First-principles data

| Crystal | Space group | System | Method | Remark | Conductivity effective mass of holes from the HSE06 band structure [m_0] |
|---|---|---|---|---|---|
| As1 Be2 N3 | Imm2, no. 44 | carriers: holes | a thermal average over PBEsol's bands (fitted to HSE06's) | not converged | 0.942 |
| Ag1 As2 Ga1 P2 Si2 | C2, no. 5 | carriers: holes | a thermal average over PBEsol's bands (fitted to HSE06's, with spin-orbit coupling) | - | 0.496 |
| WSeS | P63mc | carriers: holes | a thermal average over PBEsol's bands (fitted to HSE06's) | - | 0.606 |
| GaN (gallium(III) nitride) | - | - | a thermal average over PBEsol's bands (fitted to HSE06's, with spin-orbit coupling) | - | 1.531 |